{"formula": "SiH3(NMe2) adsorbed on bare MgO(100)", "case": "associative (non-dissociative) adsorption at 0.71 nm⁻²", "xc": "r2SCAN+rVV10", "min. d(N–Mg), adsorbate N to surface Mg [Å]": 2.43, "min. d(H–Mg), adsorbate H to surface Mg [Å]": 2.01, "min. d(Si–O), adsorbate Si to surface O [Å]": 1.72, "largest Si-H bond length change upon adsorption [Å]": 0.089, "largest Si-N bond length change upon adsorption [Å]": 0.074, "largest C-N bond length change upon adsorption [Å]": 0.012}